Within r2SCAN, a Ga atom (bonded to 4 O; 3.75 Å from the defect) at interstitial H (charge -1; as a hydroxyl; nearest metals Ga at 2.4 Å, Zn at 2.5 Å, Ga at 2.8 Å, In at 2.8 Å and Zn at 3.0 Å) in non-crystalline In–Ga–Zn oxide with [In]:[Ga]:[Zn] = 1:4:1 (remark: such values missed their lab check; a learned potential made the glass; metals trap two of the electrons, and in HSE06 such forms are almost never as stable as charge +1) is found to have a quadrupole coupling C_Q of ⁷¹Ga of 27.4 MHz and a field-gradient asymmetry η of 0.28. Within LAK on r²SCAN geometries, a Ga atom (bonded to 5 O at 1.90 to 2.02 Å) in amorphous-phase Ga2O3 (non-defective cell, melt-quench realization 6) (remark: such values missed their lab check; a learned potential made the glass; the sign means little, as η is near 1) is found to have a quadrupole coupling C_Q of ⁷¹Ga of -18.6 MHz. Within r2SCAN, a Ga atom (bonded to 4 O; 3.76 Å from the defect) at interstitial H (charge -1; as a hydroxyl; nearest metals Zn at 2.4 Å, Zn at 2.4 Å, Zn at 2.6 Å, Zn at 2.7 Å and Zn at 3.2 Å) in amorphous Ga-Zn oxide (Ga:Zn = 1:1) (remark: such values missed their lab check; a learned potential made the glass; metals trap two of the electrons; includes a lasting rearrangement of the glass) is found to have a quadrupole coupling C_Q of ⁷¹Ga of 26.7 MHz and a field-gradient asymmetry η of 0.70. A Ga atom (bonded to 4 O; to 5 O without the defect; 2.52 Å from the defect) at an O vacancy holding one H (charge +1; as H on metal; the missing O was bonded to 4 Ga; nearest metals Ga at 1.9 Å, Ga at 2.2 Å, Ga at 2.3 Å, Ga at 2.5 Å and Ga at 3.3 Å) in amorphous In-Ga oxide (In:Ga = 1:5) was studied in r2SCAN (remark: such values missed their lab check; a learned potential made the glass), where its quadrupole coupling C_Q of ⁷¹Ga equals -19.2 MHz and its field-gradient asymmetry η equals 0.69. Within LAK on r²SCAN geometries, a Ga atom (bonded to 5 O; 3.62 Å from the defect) at an O vacancy holding one H (charge -1; as H on metal; the missing O was bonded to 1 In, 1 Ga and 1 Zn; nearest metals In at 1.8 Å, Zn at 2.1 Å, Ga at 2.3 Å, In at 3.2 Å and In at 3.3 Å) in amorphous In-Ga-Zn oxide (In:Ga:Zn = 2:3:1) (remark: such values missed their lab check; a learned potential made the glass; it may ionize in a larger cell; metals trap two of the electrons, and in HSE06 such forms are almost never as stable as charge +1; includes a lasting rearrangement of the glass) is found to have a quadrupole coupling C_Q of ⁷¹Ga of 22.7 MHz. Within r²SCAN with semicore states, a Ga atom (bonded to 4 O at 1.82 to 1.90 Å) in amorphous Ga-Zn-O with Ga:Zn = 5:1 (non-defective cell, melt-quench realization 6) (remark: such values missed their lab check; a learned potential made the glass) is found to have a quadrupole coupling C_Q of ⁷¹Ga of -15.1 MHz. A Ga atom (bonded to 5 O; 2.39 Å from the defect) at an O vacancy holding two H (charge +2; as one H on metal and a hydroxyl; the missing O was bonded to 2 In and 1 Ga; nearest metals Ga at 1.9 Å, In at 2.7 Å, Ga at 3.0 Å, Ga at 3.2 Å and In at 3.4 Å) in amorphous In-Ga-O with In:Ga = 1:2 was studied in HSE06 on r²SCAN geometries (remark: such values missed their lab check; a learned potential made the glass), where its quadrupole coupling C_Q of ⁷¹Ga equals 21.0 MHz. A Ga atom (bonded to 4 O; 3.58 Å from the defect) at an O vacancy holding one H (charge +1; as H on metal; the missing O was bonded to 3 Ga; nearest metals Ga at 1.8 Å, Ga at 1.9 Å, Ga at 2.8 Å, Ga at 3.5 Å and Ga at 3.7 Å) in amorphous Ga-Zn oxide (Ga:Zn = 2:1) was studied in r2SCAN (remark: such values missed their lab check; a learned potential made the glass; includes a lasting rearrangement of the glass), where its quadrupole coupling C_Q of ⁷¹Ga equals 15.6 MHz and its field-gradient asymmetry η equals 0.27.